Computed values

diffusion of the Al self-interstitial along the coincidence interface of RuAl(110) with O-terminated α-quartz SiO2(0001), matched at 10:6 surface cells, rotated by 0°, SiO2 strained by 1.1% and -1%; PBEsol (remark: the same calculation in r2SCAN missed its lab check; an idealized interface; not relaxed in its magnetic state; the defect's lowest form includes an antisite, and might come apart; a path might leave an antisite behind; the interface was relaxed in a higher electronic state); minimum migration barrier over directions, relative to the bulk value 1.39 eV; migration barrier in the easiest direction minus the bulk's, plus the segregation energy -4.32 eV